| Crystal | System | Method | Remark | Result |
|---|---|---|---|---|
| Mg on an interfacial Si site (coincidence interface, Si-terminated CoSi<sub>2</sub>(111) / β-Si<sub>3</sub>N<sub>4</sub>(0001)) | A = 0.49 nm² per solute, coincidence lattice of 4:1 surface meshes, azimuthal rotation 0°, Si<sub>3</sub>N<sub>4</sub> strained by -1.2% and -1.2% | PBEsol | the same calculation in r2SCAN missed its lab check; an idealized interface, with no sites tried inside the Si3N4; depends on the coverage, as the cell is narrow; the fracture surfaces are metastable | solute-induced change in the work of separation per solute atom in the Rice-Wang model, solute on the CoSi<sub>2</sub> side after fracture (negative = embrittling) -0.54 eV |
| S atom replacing Si at the coincident-lattice interface between tetragonal MoSi<sub>2</sub>(110) and the (001) face of TiN | A = 1.06 nm² per solute, coincidence lattice of 6:12 surface meshes, azimuthal rotation 1.7°, TiN strained by 2.7% and -3.8% | r2SCAN | this method missed its lab check; an idealized interface, with no sites tried inside the TiN | solute-induced change in the work of separation per solute atom in the Rice-Wang model, solute on the MoSi<sub>2</sub> side after fracture (negative = embrittling) -1.10 eV; change in ideal work of separation per unit area on solute segregation, solute remaining on the MoSi<sub>2</sub> surface -0.17 J m-2 |
| W-site Mg at the symmetric tilt grain boundary with (112) boundary plane and [1-10] tilt axis in C11b WSi<sub>2</sub> | solute coverage of one atom per 0.82 nm² | PBEsol | not checked against measurements | Rice-Wang strengthening energy per solute atom (positive = strengthening, negative = embrittling), solute in its most stable site on either fracture surface -1.61 eV |
| Mg solute at the (20-21)[1-210] symmetrical tilt grain boundary in hcp Ru | solute coverage of one atom per 0.72 nm² | PBEsol | only its sign in r2SCAN was checked against measurements | Rice-Wang strengthening energy per solute atom (positive = strengthening, negative = embrittling), solute in its most stable site on either fracture surface -1.23 eV |
| Ti at a Si site of the [001] Σ5 (210) symmetric tilt grain boundary in C1 (CaF2-type) NiSi<sub>2</sub> | solute coverage of one atom per 1.30 nm² | r2SCAN | not checked against measurements; the fracture surfaces are metastable; the cut leaves faces that lie above the crystal's plain ones | Rice-Wang strengthening energy per solute atom (positive = strengthening, negative = embrittling), solute in its most stable site on either fracture surface 0.23 eV; segregation-induced change in ideal work of fracture per unit area, solute at its most stable site on either fracture surface 0.03 J m-2; surface segregation energy from a substitutional site in bulk NiSi<sub>2</sub>, solute at its most stable site on either fracture surface (negative if bound) -0.49 eV |
| zirconium substituted for copper at the (112)[1-10] symmetrical tilt grain boundary in theta-CuAl<sub>2</sub> | solute coverage of one atom per 0.83 nm² | r2SCAN | not checked against measurements; may depend strongly on the coverage; the fracture surfaces are metastable | Rice-Wang change in work of separation per solute atom, solute left in its as-cleaved position (negative if embrittling) 0.15 eV; areal change in separation energy caused by the solute, with no solute rearrangement to other sites on the fracture surface 0.03 J m-2; E(solute at its as-cleaved free-surface site) − E(solute substituted in bulk CuAl<sub>2</sub>) -1.86 eV |
| Cu in place of Si at the coincidence heterointerface of tetragonal MoSi<sub>2</sub>(110) and O-terminated trigonal α-quartz SiO<sub>2</sub>(0001) | A = 1.59 nm² per solute, coincidence lattice of 9:7 surface meshes, azimuthal rotation 19°, SiO<sub>2</sub> strained by 4.4% and 4% | PBEsol | the same calculation in r2SCAN missed its lab check; an idealized interface, with no sites tried inside the SiO2; the partner has distorted; the fracture surfaces are metastable; the conductor would break within itself first; the bare oxygen-rich face may have a lower form | solute-induced change in the work of separation per solute atom in the Rice-Wang model, solute on the MoSi<sub>2</sub> side after fracture (negative = embrittling) -1.05 eV |
| interfacial Sn in the Rh(111)/Si<sub>3</sub>N<sub>4</sub>(0001) coincidence interface (beta polymorph of Si<sub>3</sub>N<sub>4</sub>) | A = 1.56 nm² per solute, coincidence lattice of 25:3 surface meshes, azimuthal rotation 30°, Si<sub>3</sub>N<sub>4</sub> strained by 2% and 2% | RPBE | the same calculation in r2SCAN missed its lab check; an idealized interface, with no sites tried inside the Si3N4; the fracture surfaces are metastable | Rice-Wang change in cleavage work per impurity atom (negative when embrittling), impurity left on the Rh side of the cleaved interface -0.75 eV |
| Ni substituting for Sc at the Σ3 (112)[1-10] symmetric tilt grain boundary in L12 Al3Sc | one solute atom per 1.64 nm² | r2SCAN | not checked against measurements; the host has moments that may be an artifact; the cut leaves faces that lie above the crystal's plain ones | Rice-Wang change in work of separation per solute atom, solute left in its as-cleaved position (negative if embrittling) -0.37 eV; areal change in separation energy caused by the solute, with no solute rearrangement to other sites on the fracture surface -0.04 J m-2; E(solute at its as-cleaved free-surface site) − E(solute substituted in bulk Al<sub>3</sub>Sc) -1.49 eV |
| Ru substituting for W at the coincidence interface of tetragonal WSi<sub>2</sub>(110) with Si-terminated 3C-SiC(111) | A = 0.71 nm² per solute, coincidence lattice of 4:9 surface meshes, azimuthal rotation 0.2°, SiC strained by -1.7% and -2.5% | r2SCAN | this method missed its lab check; an idealized interface, with no sites tried inside the SiC | solute-induced change in the work of separation per solute atom in the Rice-Wang model, solute on the WSi<sub>2</sub> side after fracture (negative = embrittling) -0.02 eV; change in ideal work of separation per unit area on solute segregation, solute remaining on the WSi<sub>2</sub> surface 0.00 J m-2 |
| Ta at the Σ3 (111)[1-10] symmetric tilt grain boundary in fcc Rh | one solute atom per 0.75 nm² | RPBE | only its sign in r2SCAN was checked against measurements | Rice-Wang strengthening energy per solute atom (positive = strengthening, negative = embrittling), solute in its most stable site on either fracture surface -0.31 eV |
| Cl at the Au Σ11 (113) symmetric tilt GB with [1-10] tilt axis (fcc) | solute coverage of one atom per 0.71 nm² | r2SCAN | only its sign was checked against measurements | Rice-Wang change in work of separation per solute atom, solute left in its as-cleaved position (negative if embrittling) -1.80 eV; areal change in separation energy caused by the solute, with no solute rearrangement to other sites on the fracture surface -0.41 J m-2 |
| C in the Σ5 (001) twist grain boundary of FCC Ir | solute coverage of one atom per 0.74 nm² | r2SCAN | only its sign was checked against measurements | Rice-Wang change in work of separation per solute atom, solute left in its as-cleaved position (negative if embrittling) -0.75 eV; areal change in separation energy caused by the solute, with no solute rearrangement to other sites on the fracture surface -0.16 J m-2 |
| C substituting for Si at the metastable form of the coincidence interface of Si-terminated NiSi2(111) with N-terminated TiN(111) | A = 0.88 nm² per solute, coincidence lattice of 7:12 surface meshes, azimuthal rotation 10.9°, TiN strained by -2.8% and -2.8% | RPBE | the same calculation in r2SCAN missed its lab check; an idealized interface, with no sites tried inside the TiN; the clean interface may be only metastable; the conductor would break within itself first; the fracture surfaces are metastable | solute-induced change in the work of separation per solute atom in the Rice-Wang model, solute on the TiN side after fracture (negative = embrittling) -1.26 eV |
| Ni at the bcc Mo Σ11 (332)[1-10] symmetric tilt boundary | solute coverage of one atom per 0.93 nm² | PBEsol | only its sign in r2SCAN was checked against measurements | Rice-Wang strengthening energy per solute atom (positive = strengthening, negative = embrittling), solute in its most stable site on either fracture surface 0.12 eV |
| germanium at the coincidence-lattice interface of molybdenum (110) with the tantalum-terminated (0001) face of WC-type TaN | A = 1.05 nm² per solute, coincidence lattice of 15:14 surface meshes, azimuthal rotation 0.4°, TaN strained by 1.4% and -0.7% | r2SCAN | this method missed its lab check; an idealized interface, with no sites tried inside the TaN; the host has moments that may be an artifact | Rice-Wang change in cleavage work per impurity atom (negative when embrittling), impurity left on the Mo side of the cleaved interface -1.21 eV; change in work of separation per unit area (solute on the Mo fracture surface) -0.18 J m-2 |